Within transition-state theory on r2SCAN+rVV10, a single Zn adatom at a close-packed step of W(110) (remark: this method missed its lab check on barriers; the slab's magnetism may be an artefact) is found to have a hop frequency per pathway on the terrace at 25 °C of 6.3e+06 s⁻¹, a hop frequency per pathway on the terrace at 100 °C of 8.1e+07 s⁻¹, a hop frequency per pathway on the terrace at 250 °C of 1.5e+09 s⁻¹ and a hop frequency per pathway on the terrace at 400 °C of 7.4e+09 s⁻¹.
Within transition-state theory on r2SCAN+rVV10 with PBEsol's prefactor, an isolated palladium adatom at a B step on Pd(111) (remark: this method missed its lab check on barriers; the slab's magnetism may be an artefact) is found to have a hop frequency per pathway on the terrace at 25 °C of 1.2e+10 s⁻¹ and a hop frequency per pathway on the terrace at 100 °C of 3.3e+10 s⁻¹.
Within transition-state theory on RPBE with r2SCAN+rVV10's prefactor, a single gold adatom at a close-packed step of Ag(100) (remark: the same calculation in r2SCAN+rVV10 missed its lab check on barriers) is found to have a hop frequency per pathway on the terrace at 25 °C of 54000 s⁻¹, a hop frequency per pathway on the terrace at 100 °C of 1.8e+06 s⁻¹, a hop frequency per pathway on the terrace at 250 °C of 9.6e+07 s⁻¹ and a hop frequency per pathway on the terrace at 400 °C of 8.8e+08 s⁻¹.
a single aluminum adatom at the B-type step edge, with its triangular microfacet, on iridium (111) was studied in transition-state theory on RPBE with r2SCAN+rVV10's prefactor (remark: the same calculation in r2SCAN+rVV10 missed its lab check on barriers), where its hop frequency per pathway on the terrace at 25 °C equals 3.6e+08 s⁻¹, its hop frequency per pathway on the terrace at 100 °C equals 2.4e+09 s⁻¹, its hop frequency per pathway on the terrace at 250 °C equals 2.1e+10 s⁻¹ and its hop frequency per pathway on the terrace at 400 °C equals 7.1e+10 s⁻¹.
a single Nb adatom at a close-packed step of fcc Co(100) was studied in transition-state theory on RPBE (remark: the same calculation in r2SCAN+rVV10 missed its lab check on barriers; the adatom is metastable, as it's lower once it enters or rearranges the surface), where its hop frequency per pathway on the terrace at 25 °C equals 310 s⁻¹, its hop frequency per pathway on the terrace at 100 °C equals 28000 s⁻¹, its hop frequency per pathway on the terrace at 250 °C equals 4.8e+06 s⁻¹ and its hop frequency per pathway on the terrace at 400 °C equals 8.4e+07 s⁻¹.